PET-OMat-S (machine-learned potential) gives ordered Y2CoNi3Si0.5Ge3.5 (I-42m, #121) an isotropic aggregate VS of 2.618 km/s and a θD from the mean sound velocity of 347.9 K.

GGA-PBEsol predicts that AgS3ScSn (Cmcm, #63) has an isotropic aggregate VS of 2.190 km/s and a θD from the mean sound velocity of 261.5 K.

PET-OMat-S (machine-learned potential) predicts that NiPt3Ta8 (P422, #89) has an isotropic aggregate VS of 2.340 km/s and a θD from the mean sound velocity of 302.0 K.

MACE-MPA-0 (machine-learned potential) predicts that C8Hf2Nb2Ta3Ti (P1, #1) has an isotropic aggregate VS of 4.379 km/s and a θD from the mean sound velocity of 641.3 K.